Task: estimate the GGA-PBEsol result for Al2AsSb in Cm, no. 8.
Answer: density of states within about 0.4 eV of the Fermi energy 0.325 states/eV per atom

Task: estimate the r2SCAN meta-GGA result for InCuO3 in R3m, no. 160.
Answer: density of states within about 0.4 eV of the Fermi energy 0.356 states/eV per atom

Q: What does DFT-LDA give for a Hf dopant on a Ta site (Hf(Ta)) (15-fold site) in AlTa3C in Cmcm, no. 63 (16.7% Hf)?
A: The density of states within about 0.4 eV of the Fermi energy is 0.424 states/eV per atom.

Q: What does r2SCAN meta-GGA give for a neutral missing Y atom (V(Y)) (20-fold site) in NiFe8Y3 in R-3m, no. 166 (36-atom cell)?
A: The density of states within about 0.4 eV of the Fermi energy is 0.683 states/eV per atom, the DOS spin polarization near EF is -50.45 %, the total spin magnetic moment of the cell is 58.25 μB and the maximum site-projected spin moment is 2.925 μB.